First-principles data

With PBEsol, we obtain for MgZnSn$_2$As$_4$ (space group I$\bar{4}$) (+2% biaxial strain in (100), no Poisson relaxation) (remark: without LO-TO splitting) a highest optical phonon frequency at Γ of 283 cm-1.